First-principles data

According to rev-vdW-DF2, substitutional Ti on the P site in freestanding single-layer black phosphorus (remark: not checked against measurements) has a formation energy when neutral (from hcp Ti and black P) of 0.11 eV and a formation energy when neutral (with P from the monolayer itself and the rest from the elements) of 0.21 eV.
According to PBEsol + Landauer transport, Cu at the Σ5 (310)[001] symmetric tilt grain boundary in fcc Rh (substituting for Rh, 1.09 solute atoms per nm²) (remark: the same calculation in r2SCAN missed its lab check on pure metals' clean boundaries; may not be converged) has a specific resistance added to the clean boundary's of 0.009 fΩ m², a specific resistance of 0.552 fΩ m², a mean electron reflection probability of 56.5 % and a Landauer conductance per area of 1.023 ×10¹⁵ S/m².
According to rev-vdW-DF2, CH2CHCHCH on the (110) surface of molybdenum has a shortest bond from adsorbate C to surface Mo of 2.19 Å, a shortest bond from adsorbate H to surface Mo of 2.06 Å, a longest C-H bond length within the adsorbate of 1.15 Å and a longest C-C bond length within the adsorbate of 1.51 Å.
According to hybrid DFT (HSE06), zirconium at an interstitial site in Si (charge 0, spin 1, about C3v symmetry, nucleus: Si with 4 Si at 2.35 to 2.36 Å, 5.96 Å from the atom with the most spin, mean of 6 alike) (remark: the ground state is unsure; not fully relaxed; the isotropic part lacks core polarization) has a principal ²⁹Si hyperfine value (smallest in size) of -5.51 MHz, a principal ²⁹Si hyperfine value (middle in size) of -5.60 MHz and a principal ²⁹Si hyperfine value (largest in size) of -6.64 MHz.
According to r2SCAN+rVV10, a shorted capacitor of polar (Pca21) Hf0.5Zr0.5O2 (001) between Mo(110) electrodes (8 cation planes thick, ordered alloy, bcc Mo strained to fit the film, abrupt single-domain model, polarization counted from cubic fluorite, with Al in place of all the outermost cations and 1/2 O removed for each outermost cation at its top interface, at the top electrode) (remark: this method missed its lab check; includes any change in the interface's bonding) has a change in the electron barrier on polarization switching (pointing away from the electrode minus toward it) of 1.75 eV, a change in the electron barrier on polarization switching (pointing away from the electrode minus toward it, scaled to a thick film) of 2.21 eV and an effective screening length of 0.179 Å.
At the r2SCAN+rVV10 level, Lu-substituted wurtzite AlN (16.7% cation-site substitution) ((0001) thin film, +3% epitaxial strain, one Al40Lu8N48 SQS supercell, lowest unconstrained path found for ferroelectric switching of 48 f.u.) (remark: not checked against measurements) shows a switching barrier of 61.9 meV per formula unit.
According to r2SCAN+rVV10, an unsupported 6-cation-layer (100) slab cleaved from ferroelectric o-Hf0.5Zr0.5O2 (Pca21) (polar axis along c, alternating Hf and Zr planes, 1 NH3 adsorbed per 26 Å² surface cell on each side) (remark: not checked against measurements) has a surface stress along the cell's 5.04 Å edge (positive if tensile) of -1.34 N/m, a surface stress perpendicular to the cell's 5.04 Å edge (positive if tensile) of -1.13 N/m and a magnitude of the shear surface stress along the cell's 5.04 Å edge of 1.74 N/m.
At the r2SCAN+rVV10 level, lone Hf atom on a substrate-free pristine GaS single layer (adatom at its binding site) (remark: this method missed its lab check) shows a distance from the sheet's mid-plane of 4.19 Å.
According to rev-vdW-DF2//r2SCAN+rVV10, the reaction [C4H12NSi]* + Ru(dmbd)(CO)3 → [C4H12NSi]Ru(dmbd)(CO)2* + CO (Ru(dmbd)(CO)3 = tricarbonyl(2,3-dimethylbutadiene)ruthenium) at a full inhibitor layer of bis(dimethylamino)dimethylsilane (bound by SiMe2(NMe2)2 + H* → SiC4H12N* + C2H7N; 2.1 per nm²) on amorphous SiO2 with 4.1×10¹⁴ OH/cm² (cell footprint 1.45 nm²) (remark: not checked against measurements; an unconfirmed saddle; one patch of a glass that a learned potential made; the slab has a lower form) has a transition-state energy (relative to the separated reactants) of 1.11 eV and an activation barrier (from the adsorbed state) of 1.79 eV.
According to transition-state theory on ωB97M-V//r2SCAN+rVV10, the reaction O-H* + HfCpCl3 → O-Hf(C5H5)Cl2* + HCl (HfCpCl3 = trichloro(cyclopentadienyl)hafnium) on amorphous HfO2 with 6.7×10¹⁴ OH/cm² (1.19 nm² periodic slab, gas held at 10 Pa) (remark: r2SCAN+rVV10 missed its lab check on sticking probabilities; from a constrained structure, not a true saddle; one patch of a glass that a learned potential made; with estimated vibrations) has a log10 of the net rate per site in s⁻¹, ignoring competing reactions (150 °C) of -3.3, a log10 of the net rate per site in s⁻¹, ignoring competing reactions (250 °C) of -0.3, a log10 of the net rate per site in s⁻¹, ignoring competing reactions (350 °C) of 1.8 and a log10 of the net rate per site in s⁻¹, ignoring competing reactions (450 °C) of 3.2.
According to RPBE//rev-vdW-DF2, the loss of one H atom from adsorbed CH3NH2 to the Ru(0001) surface, leaving CH3NH* and H* has an activation barrier from the adsorbed reactant of 1.37 eV and an energy of the transition state relative to the gas-phase reactant of 0.73 eV.
At the hybrid DFT (HSE06) level, substitutional oxygen next to a carbon vacancy in cubic diamond (C) (charge 0, spin 1, about C3v symmetry, nucleus: C with 4 C at 1.49 to 1.55 Å, 1.49 Å from the atom with the most spin, mean of 3 alike) shows an isotropic ¹³C hyperfine coupling a of -10.0 MHz, an axial ¹³C hyperfine coupling b (A∥ = a + 2b) of 0.63 MHz, a net spin on the atom (in its Voronoi cell) of -0.007 electrons, a net s spin on the atom (in its PAW sphere) of -0.003 electrons and a net p spin on the atom (in its PAW sphere) of -0.013 electrons.
At the DFT (r2SCAN) level, an extra Ga atom in amorphous Ta4N5 (relaxed from the largest voids, mean over sites) (remark: this method missed its lab check; a learned potential made the glass; the glass settled further at some sites; some hops end in hardly any well; other atoms move most in some hops; some hops don't start from their lowest state; single hops understate the barrier to diffusion) shows a barrier of the easiest single hop of 1.13 eV and a solution energy at the easiest hop's saddle (against bulk Ga) of 2.40 eV.
At the r2SCAN+rVV10 level, an antiparallel bilayer of WS2 in AbA CbC stacking (sites lettered from the bottom, anions in capitals) (remark: not checked against measurements) shows a valence band maximum relative to the vacuum above (at Γ) of -5.560 eV, a share of the valence band maximum on layer 1 from the bottom of 50 %, a share of the valence band maximum on layer 2 from the bottom of 50 %, a conduction band minimum relative to the vacuum above (at K) of -3.990 eV, a share of the conduction band minimum on layer 1 from the bottom of 50 % and a share of the conduction band minimum on layer 2 from the bottom of 50 %.
At the RPBE level, a threefold-coordinated C atom with one dangling bond and three Si neighbours, near the interface between SiO2 and the polar (0001) and (000-1) faces of 4H-SiC (model no. 4) (0.8 Å into the 4H-SiC from interface 2, the C face, (000-1), of 4H-SiC against SiO2, total charge 0, reaction: C• + H2 → C-H + H) (remark: one path at one site in one model; the same calculation in HSE06 missed its lab check) shows an energy of the initial state relative to the neutral dangling bond alone and H2 in the gas of 0.54 eV, an energy of the transition state relative to the neutral dangling bond alone and H2 in the gas of 0.92 eV, an energy of the final state relative to the neutral dangling bond alone and H2 in the gas of 0.72 eV and a reaction energy from separated reactants to separated products of 0.37 eV.
According to ωB97M-V/C-PCM//B3LYP-D4, combined attack by HF(aq) and H3O⁺(aq) on the SiON model cluster Si(OSiH3)3-NHSiH3 with rupture of the Si–N bond (microsolvated by 3 additional H2O, c(preassociated etchant) = 1 mol/L, associative path) (remark: this method missed its lab check) has a Gibbs energy of the reactant complex relative to the separated reactants (25 °C) of 19.7 kJ/mol, a Gibbs energy of the first transition state relative to the separated reactants (Si-F forms and 2 H transfers, 25 °C) of 32.3 kJ/mol, a Gibbs energy of the intermediate relative to the separated reactants (adduct, 25 °C) of -1.5 kJ/mol, a Gibbs energy of the second transition state relative to the separated reactants (Si-N breaks, 25 °C) of 10.2 kJ/mol and a Gibbs energy of the product complex relative to the separated reactants (25 °C) of -50.4 kJ/mol.
At the r2SCAN ΔSCF on r2SCAN+rVV10 geometries level, a surface In atom (bonded to 3 O, and to C of the adsorbate; 0.5 Å below the adsorbate-free surface's top heavy atom) beside reacted (3-dimethylaminopropyl)dimethylindium (split into C6H15InN (on O) and CH3 (on In)) on InGaZnO4 (amorphous, bare surface) (adsorbed at an areal density of 0.86/nm²) (remark: its lab check passed, but had no case like this; one small patch, and a learned potential made the glass; its calibration, in a metal, may not carry over; other products may be lower) shows a core-level In 3d5/2 binding energy (from the vacuum level of the adsorbate-free surface, calibrated to one measured line) of 449.94 eV.
At the PW6B95-D3(BJ)//ωB97X-D3(BJ) level, the gas-phase reaction Ti(N(CH3)2)4 + cyclo[CH2SiH2CH2SiH2] → Ti(CH2SiH2CH2SiH2N(CH3)2)(N(CH3)2)3 (second reactant: a molecular model of a carbosilane ring of two Si; surface modeled: a low-k organosilicate) (remark: not checked against measurements; another of the model's groups binds in the highest saddle, which may lie too low) shows an activation enthalpy at 298 K (from separated reactants, singlet path) of 45.5 kJ/mol.
At the rev-vdW-DF2 level, Ag in place of one Ni atom 2.1 Å below the Al/Ni-terminated NiAl(110) surface shows a height of Ag above the clean surface's top atoms of -2.06 Å, a displacement of Ag from the lattice site of 0.08 Å, a distance from Ag to the nearest Al of 2.58 Å, a distance from Ag to the nearest Ni of 2.79 Å, a Bader charge of Ag of -1.35 e and a largest displacement of a host atom of 0.22 Å.
According to r2SCAN+rVV10//rev-vdW-DF2, SiF2N(CH3)2* dissociation to N(CH3)2* + SiF2* on Mo3Si(110)-Si (remark: not checked against measurements) has a reaction energy (each species adsorbed separately) of 0.74 eV.
At the r2SCAN+rVV10 level, the reaction OH* + H* → H2O(g) (recombinative desorption) at two neighbouring top atoms (Ga-OH and Ga-H) on H-passivated GaN(0001), except at the reaction site (H on 3 of every 4 surface atoms, 1.05 nm² slab cell) (remark: this method missed its lab check on barriers) shows an activation barrier of 1.65 eV, a reverse barrier (from the adsorbed products) of 0.05 eV and an overall barrier (largest rise from any state to a later one, desorption included) of 2.84 eV.
At the DFT (r2SCAN) level, an In atom (bonded to 5 O; 3.80 Å from the defect) at interstitial H (charge -1; as H on metal; nearest metals Ga at 1.8 Å, In at 2.0 Å, Zn at 2.5 Å, In at 3.1 Å and Ga at 3.2 Å) in amorphous In-Ga-Zn-O (In:Ga:Zn = 2:1:1) (remark: such values missed their lab check, which had only other elements; a learned potential made the glass; usually not the lowest form at this charge) shows a quadrupole coupling C_Q of ¹¹⁵In of -252 MHz and a field-gradient asymmetry η of 0.67.
According to r2SCAN+rVV10, V_O near the Si4O5N2/Si(001) interface (4.7 Å into the amorphous Si4O5N2 from interface 1, total charge 0, reaction: among the atoms of Si-Si + a free H atom, a step that forms Si-H) (remark: one path at one site in one model; the start was held apart, and is no minimum; not checked against measurements) has a reaction energy (final less initial state) of -2.95 eV.
According to r2SCAN on r2SCAN+rVV10 geometries, reacted benzotriazole (split into C6H4N3 (on Zr) and H (on O)) on hydroxylated monoclinic ZrO2(-111) surface (4.5 bridging OH/nm²) (adsorbed at an areal density of 0.75/nm²) (remark: other products may be lower) has a shift of the vacuum level by the adsorbate (relative to the adsorbate-free surface) of -0.27 eV.